GGA-PBEsol gives a neutral silver-on-platinum antisite (site 3 of 3) in intermetallic Pt5AgZn4 in P4/mmm, No. 123 (40-atom cell) a near-Fermi-level density of states (DOS, window half-width ≈ 0.4 eV) of 0.254 states/eV per atom.

GGA-PBEsol predicts that a neutral rhodium monovacancy in intermetallic MnFeRh4Al2 in P4/mmm, No. 123 (32-atom cell) has a near-Fermi-level density of states (DOS, window half-width ≈ 0.4 eV) of 0.460 states/eV per atom, a spin polarization near the Fermi level of 23.84 %, a total spin magnetic moment of the cell of 33.03 μB and a largest atomic spin magnetic moment of 3.609 μB.